Computed values

With r2SCAN+rVV10 with HSE06 band edges, we obtain for P-6m2 LiPd(10-10) on Pm-3m LaAlO3(110), fit 2 (remark: this method failed a lab check: a barrier's change between two metals on one substrate) an n-type SBH of 1.30 eV and a p-type SBH of 3.57 eV.

Calculations on Ba₂ZrS₄ (001) contacted by lithium (100) with r2SCAN+rVV10 with HSE06 band edges (remark: this method failed a lab check: a barrier's change between two metals on one substrate) yield an n-type SBH of -0.865 eV and a p-type SBH of 2.23 eV.

Calculations on TmNiSb (100) contacted by aluminum (100) with r2SCAN+rVV10 with HSE06 band edges (remark: this method failed a lab check: a barrier's change between two metals on one substrate; 4f levels left out) yield an n-type SBH of 0.163 eV and a p-type SBH of 0.220 eV.

With r2SCAN+rVV10 with HSE06 band edges, we obtain for a zinc (0001) contact to monolayer tungsten disulfide (remark: this method failed a lab check: a barrier's change between two contacts, against spectra) an n-type SBH of 0.624 eV and a p-type SBH of 1.44 eV.

Calculations on P4/nmm InBi(001) on Fm-3m SrS(100) with r2SCAN+rVV10 with HSE06 band edges (remark: this method failed a lab check: a barrier's change between two metals on one substrate) yield an n-type SBH of 2.15 eV and a p-type SBH of 1.26 eV.

With r2SCAN+rVV10 with HSE06 band edges, we obtain for Pmn21 WTe2(001) on Cmcm InBr(110) (remark: this method failed a lab check: a barrier's change between two metals on one substrate) an n-type SBH of 1.21 eV and a p-type SBH of 0.0958 eV.

With r2SCAN with HSE06 band edges, we obtain for a calcium/zinc telluride (001) stack (remark: this method failed a lab check: a barrier's change between two contacts on one III–V crystal; this method failed a lab check: a barrier's change between two nitrides or other such compounds on Si or Ge) an n-type SBH of 0.444 eV and a p-type SBH of 1.52 eV.

With r2SCAN+rVV10 with HSE06 band edges, we obtain for Fm-3m Ag(111) on R-3c InF3(0001) (remark: this method failed a lab check: a barrier's change between two metals on one substrate) an n-type SBH of 1.42 eV and a p-type SBH of 5.02 eV.